- solid Fe(C5H7O3)3 (C5H7O3 has SMILES COC(=O)C=C(C)[O-]), hypothetical P-1 molecular crystal with 2 formula units in the primitive cell, packing taken from the Al analog: r2SCAN-D4//rev-vdW-DF2 (remark: the same calculation in rev-vdW-DF2 missed its lab check on differences between like compounds; melting and decomposition are ignored; this method overstates metal-organics' vapor pressures, on average over tenfold) log₁₀(P_sat/Pa) at 25 °C -3.1, log₁₀(P_sat/Pa) at 100 °C 1.4, log₁₀(P_sat/Pa) at 150 °C 3.5, log₁₀(P_sat/Pa) at 200 °C 5.2, sublimation point at 1 Torr 388 K
- solid Cr(C6H5F)(CO)3 (C6H5F has SMILES Fc1ccccc1), crystalline molecular solid, P21/c symmetry, primitive-cell Z = 4: rev-vdW-DF2 (remark: this method missed its lab check on differences between like compounds; melting and decomposition are ignored; this method overstates metal-organics' vapor pressures, on average over tenfold; this functional's sublimation energies depend on the pseudopotentials) log₁₀(P_sat/Pa) at 25 °C -0.3, log₁₀(P_sat/Pa) at 75 °C 2.0, log₁₀(P_sat/Pa) at 125 °C 3.7, sublimation point at 1 Torr 351 K
- solid Cr(C6H5Cl)(CO)3 (C6H5Cl has SMILES Clc1ccccc1), molecular crystal, space group P212121, 4 formula units per primitive cell: PBE0-D4//rev-vdW-DF2 (remark: the same calculation in rev-vdW-DF2 missed its lab check on differences between like compounds; melting and decomposition are ignored; this method overstates metal-organics' vapor pressures, on average over tenfold) log₁₀(P_sat/Pa) at 25 °C -1.0, log₁₀(P_sat/Pa) at 50 °C 0.3, log₁₀(P_sat/Pa) at 100 °C 2.4, log₁₀(P_sat/Pa) at 150 °C 4.0, sublimation point at 1 Torr 366 K